Simulation summary

When PdCuSn₆ [#148] is calculated with BLYP, the density of states within about 0.2 eV of the Fermi energy is 0.432 states/eV per atom.

We ran HSE06 hybrid DFT on SrHg₅Bi₄ [#164] and found that its density of states within about 0.2 eV of the Fermi energy is 0.275 states/eV per atom.

When FePt3 [I4/mmm] is calculated with mBEEF, the density of states within about 0.2 eV of the Fermi energy is 0.908 states/eV per atom, the mean Fermi speed is 2.991 10⁵ m/s, the spin polarization near E_F is -4.03 % and the maximum local spin moment is 3.424 Bohr magnetons. When FePt3 (Cu3Au type, Pm-3m) is measured, the ordered moment is 3.3 μB (for Fe, atomically ordered, neutron diffraction).

When ReMn₂Ga [#225] is calculated with BEEF-vdW (remark: doubtful: the average over energy may be far from the value at the Fermi level itself, and can even change the other way), the density of states within about 0.2 eV of the Fermi energy is 0.690 states/eV per atom.

We ran DFT (PBEsol) on Au₃Ag₇ [#12] and found that its density of states within about 0.2 eV of the Fermi energy is 0.253 states/eV per atom, its Hill shear modulus is 34.89 GPa, its isotropic Young's modulus in the Voigt–Reuss–Hill (VRH) scheme is 96.39 GPa, its Hill-averaged Poisson ratio is 0.382, its polycrystalline longitudinal elastic wave velocity v_l is 3.691 km/s and its transverse acoustic velocity v_T in polycrystalline form is 1.616 km/s.

We ran DFT (PBEsol) on Zr₂PdSi₂ [#71] and found that its density of states within about 0.2 eV of the Fermi energy is 0.625 states/eV per atom and its ΔE relative to C2/m is 8.88 meV atom⁻¹.

When Y₂CuGe₆ [#38] is calculated with SCAN, the density of states within about 0.2 eV of the Fermi energy is 0.229 states/eV per atom.

When Ag₃HgSe₂ [#155] is calculated with SCAN, the density of states within about 0.2 eV of the Fermi energy is 0.163 states/eV per atom.

When Co₃Ag₃Cu [#8] is calculated with HISS, the density of states within about 0.2 eV of the Fermi energy is 0.221 states/eV per atom, the spin polarization near E_F is -14.74 % and the maximum local spin moment is 2.365 Bohr magnetons.

We ran r²SCAN+SOC on Au₆In₂Bi [#12] and found that its density of states within about 0.2 eV of the Fermi energy is 0.322 states/eV per atom.

We ran DFT (PBEsol) on ScNi₆Bi [#123] and found that its density of states within about 0.2 eV of the Fermi energy is 0.529 states/eV per atom.

When LuAgP2 [P4/nmm] (on the lattice of LuCuP2) is calculated with optB86b-vdW, the density of states within about 0.2 eV of the Fermi energy is 0.290 states/eV per atom.

When TaPtS₄ [#10] (at 0.5 GPa) is calculated with vdW-DF-cx, the density of states within about 0.2 eV of the Fermi energy is 0.537 states/eV per atom.

We ran DFT (PBEsol) on Sn₂SiGe₂ [#160] (-2.4% biaxial strain in the (0001) plane) and found that its density of states within about 0.2 eV of the Fermi energy is 0.149 states/eV per atom, its E_strain is 11.80 meV atom⁻¹ and its avg. in-plane stress (+ = tension) is -3.014 GPa.

When Ta3WB3 [R3m] is calculated with MGGAC, the density of states within about 0.2 eV of the Fermi energy is 0.370 states/eV per atom.

We ran r2SCAN meta-GGA on CeN [Fm-3m] (+1% biaxial strain in the (111) plane, other dimensions held) (remark: doubtful) and found that its density of states within about 0.2 eV of the Fermi energy is 1.248 states/eV per atom.